orthorhombic TiBF (No. 63) by r²SCAN+rVV10 → volume 10.8 Å³/atom
tetragonal SrNbN₂ (No. 129) by r2SCAN → volume 15.8 Å³/atom